Computed values

a-SiO2 slab with 4.1 surface OH per nm², reaction [C4H10O2Si]H* + RuO4 → [C4H10O2Si]ORuO2(OH)* at a full inhibitor layer of butyltrihydroxysilane (bound by Si(nBu)(OH)3 + H* → SiC4H11O2* + H2O; 2.8 per nm²), 10 Pa gas pressure, 1.45 nm² cell by transition-state theory on r2SCAN+rVV10 (remark: not checked against measurements; one patch of a glass that a learned potential made; the slab has a lower form; with estimated vibrations) -> Arrhenius activation energy of the reaction from the adsorbed state at 250 °C 1.06 eV, log10 of the first-order pre-exponential factor for reaction of the adsorbed species in s⁻¹ at 250 °C 12.3, common logarithm of the forward reaction rate coefficient (per second, from the adsorbed state) at 250 °C 2.1, log10(k_−1/s⁻¹) for the reverse step at 250 °C -0.9, log₁₀ of the forward reaction rate per surface site (s⁻¹) at 250 °C, back reaction ignored -5.6
InGaZnO4 quenched into the amorphous state at 270 K ps⁻¹, Zn atom (neighbours O at 1.95, 2.01, 2.04 and 2.47 Å; H at 1.70 Å; nearest metal Zn at 3.01 Å; 1.7 Å from the defect) at an O vacancy holding one H (charge +1; as H on metal; the missing O was bonded to 2 In and 2 Zn; nearest metals Zn at 1.7 Å, Zn at 2.0 Å, In at 2.1 Å, In at 3.0 Å and In at 3.5 Å) by LAK on r2SCAN geometries (remark: such values missed their lab check; a learned potential made the glass) -> C_Q(⁶⁷Zn) 11.4 MHz, asymmetry ηQ of the quadrupole coupling tensor 0.75
the gas-phase dissociation SiMe(NH2) → SiMe + NH2 by PBE0-D3(BJ)//ωB97X-D3(BJ) (remark: not checked against measurements) -> 0 K bond dissociation energy 4.39 eV
elementary step cyclo-C6* → open-chain C6* over Si-terminated Mo3Si(110), chain-C6: a chain of bare carbon atoms, ring-C6: a ring of bare carbon atoms by r2SCAN+rVV10//rev-vdW-DF2 (remark: not checked against measurements) -> ΔEr (each adsorbed species calculated separately) -1.03 eV